According to PBEsol on r2SCAN+rVV10 geometries, an isolated ZnO(10-10) slab of 6 cation planes built from the P6_3mc wurtzite phase (2×1 cell, with 5 H2O taken up on each face per 34 Å² cell) (remark: not checked against measurements; some molecules are loosely bound and turn easily; sensitive to the arrangement of H) has a magnitude of the vacuum potential step across the slab of 0.01 eV.
According to HSE06 (partly with r2SCAN force constants) + T-matrix, a bismuth-on-aluminum substitution in aluminium nitride (neutral charge state) (remark: not checked against measurements) has a ν_res for phonon scattering of 2.3 THz.
According to r2SCAN, Ta at the fcc Cu Σ5 (210)[001] symmetric tilt GB (substituting on the most open Cu site, one solute atom per 0.86 nm²) (remark: this method missed its lab check) has a ΔE_seg (bulk Cu substitutional reference, negative = exothermic segregation) of -0.55 eV.
According to optB88-vdW//rev-vdW-DF2, the step in which adsorbed Ta(CH3)3Cl and adsorbed AlH(CH3)2Cl react to give adsorbed Ta(CH3)4Cl and adsorbed AlH(CH3)Cl on Al-terminated Al3Ta(110) (remark: this method puts whole depositions too far uphill) has a reaction energy for separately adsorbed reactants and products of 0.62 eV.
At the r2SCAN+rVV10 level, an isolated slab with 8 metal-atom layers built from bulk P21/c Hf0.5Zr0.5O2 in the (-101) orientation (Hf and Zr in alternate planes, 2×1 cell, bare) (remark: not checked against measurements) shows an effective coordination number in cation layer 1 from the surface, averaged over both faces of 4.8, an effective coordination number in cation layer 2 from the surface, averaged over both faces of 6.8, an effective coordination number in cation layer 3 from the surface, averaged over both faces of 6.9 and an effective coordination number in cation layer 4 from the surface, averaged over both faces of 6.8.
According to LDA, wurtzite Ga0.75Sc0.25N with 16.7% Y on the cation sublattice (stress-free, one quasi-random Ga28Sc12Y8N48 cell) (remark: not checked against measurements) has a static dielectric constant perpendicular to c at fixed strain of 11.81 and an ε_∥(0) for E ∥ c at fixed strain of 16.11.
According to transition-state theory on rev-vdW-DF2//r2SCAN+rVV10 (no better than guessing on published processes), the initial uptake of HfCl4 after the inhibitor bis(dimethylamino)dimethylsilane (100 Pa; a layer with a one-molecule gap in each cell wherever it stays, which leaves SiOCH with none) on clean Cu(111) vs. methylated amorphous SiO2 as a proxy for SiOCH, with Si-CH3 and OH densities of 2.8 and 1.4 nm⁻² (precursor at 10 Pa) (remark: this method missed its lab check on sticking probabilities; first steps on ideal surfaces, not a film's selectivity; one patch of a glass that a learned potential made; the limits are for a further step that takes 1 s or no time; the slab may have a lower form; this approach missed its lab check on selectivity) has a lower limit of log10 of the uptake-rate ratio Cu(111)/SiOCH at 150 °C of -7.3, a lower limit of log10 of the uptake-rate ratio Cu(111)/SiOCH at 250 °C of -8.1, a lower limit of log10 of the uptake-rate ratio Cu(111)/SiOCH at 350 °C of -8.7, an upper bound on log10 of the uptake-rate ratio, Cu(111) to SiOCH, at 150 °C of 1.5, an upper bound on log10 of the uptake-rate ratio, Cu(111) to SiOCH, at 250 °C of 2.0 and an upper bound on log10 of the uptake-rate ratio, Cu(111) to SiOCH, at 350 °C of 2.3.
At the rev-vdW-DF2//r2SCAN+rVV10 level, MoCl5 adsorbed on a full inhibitor layer of (dimethylamino)dimethyl(octyl)silane (bound by SiMe2(nOct)(NMe2) → SiC11H26N* + CH3*; 1.3 per nm²) on clean W(110) surface (1.48 nm² cell) (remark: not checked against measurements; the inhibitors move aside, over an unknown barrier) shows a molecular adsorption energy (negative if bound) of -5.38 eV.
According to HSE06, F on O's site next to interstitial H in monoclinic HfO2 in P21/c (on the O site with 3 Hf neighbours at a mean 2.08 Å, net spin 1 μB at charge +1 and 0 μB at charge 0, in a metastable form at charge +1) (remark: one charge is never the lowest (negative U); such values missed their lab check) has a Franck–Condon energy E_FC in final charge state +1, from the ground-state geometry of initial charge state 0 of 1.67 eV and a Franck–Condon energy E_FC in final charge state 0, from the ground-state geometry of initial charge state +1 of 2.30 eV.
According to r2SCAN+rVV10, polar orthorhombic (Pca21) HfO2 with Bi on 6.25% of the cation sites and compensating vacancies on 1.56% of the O sites (stress-free, one quasi-random Hf30Bi2O63 cell) has a density ρ of 10.460 g cm⁻³ and an effective polar-mode frequency of 301 cm^-1.
According to ωB97M-V without VV10//ωB97X-D3(BJ), gaseous BH(NEt2) (name: (diethylamido)hydridoboron) has a μ_tot of 2.49 D.
At the rev-vdW-DF2 level, the CH2C(O)CHC(CH)O/Pt(111) adsorption system shows a shortest C–Pt bond length between adsorbate and surface of 2.06 Å, a shortest O–Pt bond length between adsorbate and surface of 2.13 Å, a longest C–C bond in the adsorbed species of 1.52 Å and a longest carbon-oxygen bond length in the adsorbate of 1.29 Å.